Calculated properties

formula & symmetry & system & theory & remark & result \\
\hline
the reactant complex of the gas-phase ligand exchange MoH2Cp2 + AlCl3 → MoHCp2Cl + AlHCl2 & - & singlet & ωB97X-D3(BJ) & - & Al-H distance (bond that the reaction forms) 1.95 Å; Al-H Mayer bond order (bond that the reaction forms) 0.20 \\
bare NiSi(010), in the setting Pnma, whose b is the shortest axis & - & F atom (bonded to Si of the surface; one of 2 alike) of reacted F2 (split into 2 × F (on Si)), coverage 0.89 per nm² & r²SCAN ΔSCF on r²SCAN+rVV10 geometries & not checked against measurements; the thin slab distorts; the surface is metastable, as it has a lower form; other products may be lower & core-level F 1s binding-energy shift (relative to F bonded to F in gaseous F2, after adding the adsorbate-free surface's work function) -7.04 eV; initial-state part of the F 1s shift (relative to F bonded to F in gaseous F2, after adding the adsorbate-free surface's work function) -3.22 eV; final-state (screening) part of the F 1s shift (relative to F bonded to F in gaseous F2, after adding the adsorbate-free surface's work function) -3.82 eV \\
SiF$_{2}$(ads) on clean Co(0001) & - & associative (non-dissociative) adsorption at 1.19 nm⁻² & r²SCAN+rVV10 & a lower site may have been missed & shortest bond from adsorbate Si to surface Co 2.25 Å; largest change in Si-F bond length on adsorption -0.003 Å \\
am-InGaZnO$_{4}$ & - & O atom (bonded to 2 In and 1 Zn; 3.60 Å from the defect) at an O vacancy (charge +2; the missing O was bonded to 3 In and 1 Ga; nearest metals Ga at 2.2 Å, In at 2.2 Å, In at 2.3 Å, In at 2.6 Å and Ga at 3.4 Å) & LAK on r²SCAN geometries & such values missed their lab check; a learned potential made the glass & quadrupole coupling C_Q of ¹⁷O 3.47 MHz \\
wurtzite aluminum nitride & - & Mo substitutional on Al, q = +3, w/o free-carrier scattering, directional avg. & r²SCAN + T-matrix and Boltzmann transport & this method missed its lab check on dopants that give free carriers; the defect's scattering is probably a little low & threshold defect concentration (lowering the lattice thermal conductivity at 300 K by 10%) 3.2e+18 cm⁻³; threshold defect concentration (lowering the lattice thermal conductivity at 300 K by 50%) 4.3e+19 cm⁻³ \\
amorphous HfO$_{2}$ with 6.7 OH/nm² & - & reaction C6H15OSi* + H* → C6H16OSi at a full inhibitor layer of butyl(dimethylamino)dimethylsilane (bound by SiMe2(nBu)(NMe2) + H* → SiC6H15* + C2H7N; 2.5 per nm²), 1.19 nm² surface unit cell & transition-state theory on r²SCAN+rVV10 & this method missed its lab check on layers' densities and losses; crowded by its periodic images; one patch of a glass that a learned potential made & Arrhenius activation energy of the forward reaction (250 °C) 0.38 eV; log10 of the prefactor of the forward reaction in s⁻¹ (250 °C) 13.3; log10 of the rate constant of the forward reaction in s⁻¹ (250 °C) 9.7; log10 of the reverse rate constant in s⁻¹ (250 °C) 11.9 \\
gaseous Si(SiH3)F⁺ & - & doublet, cation of: fluoro(silyl)silicon & ωB97X-D3(BJ) & - & Si-Si distance 2.490 Å; Si-F distance (center to ligand) 1.564 Å; F-Si-Si angle (at the central atom) 107 degrees \\
periodic bulk crystal of Ga$_{2}$O$_{3}$ & C2/m & etch reaction 1/2 Ga2O3(s) + 3 HCl(g) + NH3(g) → GaCl3(NH3)(g) + 1.5 H2O(g) & RPBE//r²SCAN+rVV10 & only r2SCAN+rVV10 has a lab check's verdict & overall reaction energy per atom removed -2.05 eV \\
gas-phase reaction CoF3 → CoF2 + F & - & - & ωB97M-V//PBE0-D3(BJ) & unsure, as CCSD(T) disagrees & bond dissociation enthalpy at 298 K 276.2 kJ/mol; Gibbs energy of reaction at 298 K and 1 bar 243 kJ/mol; Gibbs energy of reaction at 500 K and 1 bar 220 kJ/mol; Gibbs energy of reaction at 700 K and 1 bar 196 kJ/mol \\
p(2×2) asymmetric-dimer phase of clean Si$_{0.5}$Ge$_{0.5}$(100) & - & surface Si atom (bonded to Si and 2 Ge, and to Cl of the adsorbate; 0.5 Å below the adsorbate-free surface's top heavy atom) beside reacted SiMe3Cl (split into C3H9Si (on Ge) and Cl (on Si)), coverage = 0.82/nm2 & HSE06 ΔSCF on r²SCAN+rVV10 geometries & its lab check passed, but had no case like this; one random arrangement of the alloy; other products may be lower & core-level Si 2p3/2 binding energy (from the vacuum level of the adsorbate-free surface, calibrated to one measured line) 105.03 eV; core-level Si 2p3/2 binding-energy shift (relative to the substrate's own line) 0.80 eV \\
a free-standing (112) film of 8 cation layers cut from tetragonal (P42/nmc) ZrO2 & - & indexed on a 3.6 × 3.6 × 5.2 Å cell, with 5 H2O taken up on each face per 37 Å² cell & LDA on r²SCAN+rVV10 geometries & not checked against measurements & energy of the crystal that it was cut from relative to the bulk monoclinic (P21/c) phase 54.7 meV per cation \\
two-atom system of uncharged Zn and Cd in free space & - & lowest-energy state found, with respect to the isolated atoms & scalar-relativistic r²SCAN & not checked against measurements & interaction energy (2.4 Å apart) 0.402 eV; interaction energy (2.6 Å apart) 0.111 eV; interaction energy (2.8 Å apart) -0.014 eV; interaction energy (3 Å apart) -0.060 eV \\